{"compound": "Mg2TeI2", "space_group": "R3m", "method": "HSE06+D3", "calculated least direct gap [eV]": 3.30, "density [g/cm³]": 4.89, "energy above competing phases [meV/atom]": 10}